Within r²SCAN+rVV10, C12H14O6 (P21/c) is found to have a me* of 2.80 m_e. NbV2Pd6 (C2/m) was studied in r2SCAN, where its nearest-neighbour V–Pd distance equals 2.66 Å and its nearest-neighbour Nb–Pd distance equals 2.69 Å. C6H8N2O2 (P-1) was studied in HSE06, where its calculated direct band gap equals 4.65 eV and its calculated fundamental gap including spin–orbit effects equals 4.50 eV. La2Rh4IrB4 (Fmmm) was studied in r2SCAN, where its G-modulus equals 94.5 GPa, its Young's modulus equals 244 GPa, its Poisson's ratio equals 0.29, its theoretical density equals 9.78 g cm⁻³, its modulus of hydrostatic compression equals 196 GPa and its Ranganathan–Ostoja-Starzewski anisotropy index equals 0.13. Within r²SCAN+rVV10, CaY2Te4 (Cmcm) is found to have a ΔE(VB1–VB2) of 0.13 eV. Within r²SCAN+rVV10, Hg2AsF6 (C2/m) is found to have a calculated fundamental gap including spin–orbit effects of 0.00 eV. Cs2RbSrBr5 (Immm) was studied in r²SCAN+rVV10, where its DOS effective mass md* of the conduction band equals 0.43 m_e, its effective density of states in the conduction band at room temperature equals 7.1e+18 cm⁻³, its energy separation between the two lowest conduction bands equals 1.12 eV, its valence-band hole effective mass equals 1.9 m_e, its hole density-of-states effective mass equals 7.0 m_e and its effective valence band density of states (300 K) equals 4.6e+20 cm⁻³. The 119Sn nuclear gamma resonance (NGR) spectrum of Sc2MnSnC (P4/mmm) was studied in r2SCAN, where its Sn isomer shift relative to CaSnO3 or SnO2 equals 1.76 mm/s, its Mössbauer quadrupole splitting of tin equals 0.67 mm/s, its EFG Vzz (Sn) equals -7.99 ×10²¹ V/m² and its tin electric field gradient (EFG) asymmetry parameter equals 0.22.